Computed values

- Pt-Ag compound Pt₇Ag₂ (space group P3̄1m): PET-MAD-S 1.6 (machine-learned potential) volume per atom 15.8 A^3/atom
- MgPt3 (space group Pm-3m), (111) surface, 11.3 Å film: DFT-HSE06 E_vac − EF 4.86 eV
- uranium nickel phosphide UNi₂P₂ (space group I4/mmm), (100) facet, 3.7 Å thick layer: PBEsol+SOC total magnetic moment per atom 0.46 μ_B/atom
- Cu₃Ba₂Se₂O₂ (space group I4/mmm): DFT-r2SCAN average DOS within approximately ±0.2 eV of the Fermi level 0.257 states/eV per atom, Hill shear modulus 37.09 GPa, Young's modulus (Voigt–Reuss–Hill average) 94.27 GPa, elastic stiffness coefficient c11 136.8 GPa, elastic stiffness coefficient c12 53.69 GPa, elastic stiffness coefficient c13 41.38 GPa
- silver ruthenium bromide Ag₂RuBr₆ (space group R3̄), 2D sheet, 1 layer thick: rVV10 theoretical VBM–CBM gap 0.00 eV
- SrCa2As2 (space group P-3m1), Bi substituting for Ca, 1 in 12: r²SCAN+D3(BJ)-ATM (remark: doubtful: the moment doesn't fit the electron count, so bands are partly filled on this k-mesh) theoretical max. energy gap near EF 0.496 eV, theoretical electronic gap between occupied and empty levels 0.000 eV
- Y-Ti-Al compound YTi₂Al₄ (space group I4/mmm), (100) facet, 6.8 Å thick layer: HISS E_vac − EF 4.49 eV
- Ta3Mo13 (space group Amm2), Nb substituting for Ta (site 1 of 2), 1 in 6: DFT-r2SCAN lattice parameter a 8.975 Å, unit cell dimension b 6.365 Å, lattice constant c 8.973 Å, doped-site bond distance d_avg, averaged over the 8 nearest neighbours 2.761 Å, volume change per atom 0.014 %